Calculated properties

- triclinic Bi13Tm3O24 (01-1) surface [P1, no. 1]: DFT-r2SCAN surface energy 0.38 J/m²
- rhombohedral Sc3O2Se2 [R-3m, no. 166]: DFT-r2SCAN density 4.78 g/cm³, energy above competing phases 45 meV/atom, cohesive energy 6.07 eV/atom, states at Fermi level 0.39 per eV per atom
- cubic PtZr3 [Pm-3n, no. 223]: DFT-r2SCAN bulk modulus 137 GPa
- orthorhombic AlMg2LiTe4 [Pmn21, no. 31], treated as non-magnetic: r²SCAN+rVV10 theoretical band gap 2.83 eV
- Ba4Ir3O12 [R-3m]: DFT-r2SCAN density 7.61 g/cm³, energy above competing phases 42 meV/atom, cohesive energy 5.20 eV/atom
- orthorhombic BeHgTe2 [Pmc21, no. 26]: r²SCAN+rVV10 volume 27.9 Å³ per atom
- monoclinic GaZn3RbS5 [C2, no. 5]: DFT-r2SCAN energy of formation -1.09 eV per atom
- hexagonal Ga3Cu2AgO6 [P63/mmc, no. 194]: DFT-HSE06 theoretical band gap 1.81 eV
- ZrGa2Al [P-3m1], (0001) surface: DFT-r2SCAN surface energy 0.73 J/m²
- orthorhombic AlPH4Cl4 [Pnma, no. 62]: r²SCAN+rVV10 energy of formation -0.97 eV per atom
- rhombohedral InGeTe [R-3m, no. 166]: r²SCAN+rVV10 density 5.59 g/cm³, energy above competing phases 38 meV/atom, cohesive energy 3.31 eV/atom, states at Fermi level 0.01 per eV per atom
- tetragonal HgNa6Te3 [I4/mmm, no. 139]: DFT-HSE06 theoretical least direct gap 1.72 eV